First-principles data

Calculations on a sheet of Te₂As₂S (space group R-3m) (1 layer) with r²SCAN+D3(BJ) yield a CBM depth below vacuum of 3.88 eV.